Crystal & Space group & Case & Theory & ΔHf [eV/atom] & observed \\
\hline
HgCd₂ & I4/mmm & - & r2SCAN & 0.0 & - \\
SrGaSn₅ & P1 & - & r2SCAN & -0.2 & - \\
Co2Pd3Zn4 & I4/mmm & - & r2SCAN & -0.4 & - \\
CuMg₄V₂O₁₀ & C2 & - & HSE06 & -2.4 & - \\
Zn₄TiO₅ & P2₁/c & - & r2SCAN+U & -2.0 & - \\
Ba₂SiAs₄ & I4̄2d & - & r2SCAN+rVV10 & -0.9 & - \\
MgNi₇Co₂O₈(BO₃)₂ & P2/m & - & HSE06 & -1.7 & - \\
ScNi₅ & P6₃mc & - & r2SCAN & -0.2 & - \\
LaAlSi₂ & P6̄m2 & - & r2SCAN & -0.4 & - \\
V₂Si & I4/mmm & - & r2SCAN & -0.5 & - \\
SrHfSnS₅ & C2/m & - & r2SCAN & -1.4 & - \\
BaO & P4₂/mmc & - & r2SCAN & -2.4 & BaO (NaCl type, Fm-3m): formation enthalpy -553.5 kJ/mol (298 K) \\
TiNb4Se8 & P63/mmc & - & r2SCAN+rVV10 & -1.2 & - \\
KFeF4 & Pnma & - & r2SCAN+U & -2.8 & - \\
CuTiS₂ & Fdd2 & - & r2SCAN+rVV10 & -1.1 & - \\
BaTi₃Ga₅ & C2/m & - & r2SCAN & -0.5 & - \\
Mn2N & I41/amd & - & r2SCAN & -0.5 & - \\
LaWO5 & Cmcm & - & r2SCAN+rVV10 & -2.7 & - \\
Li₆MnO₄ & Pnma & - & r2SCAN+U & -2.0 & - \\
TlAgS₂ & P2/c & - & r2SCAN & -0.2 & - \\
Sr₃La₂As₄ & Pnma & - & r2SCAN & -1.5 & - \\
TaSe₃ & P2₁/m & spin-unpolarized & r2SCAN+rVV10 & -0.8 & - \\
SnSiF & R3̄m & - & r2SCAN+rVV10 & -1.0 & - \\
FeF₄ & I4₁/amd & - & r2SCAN & -2.1 & - \\